Calculated properties

Calculations on a defect pair of a F interstitial and substitutional Be on the Si site in 4H-carborundum [P6₃mc, #186] (4H host, C1-symmetric defect of net charge -1) with PBEsol at r2SCAN's lattice yield a length of the defect's F-C bond of 1.447 angstrom and a length of the defect's Be-F bond of 1.553 angstrom.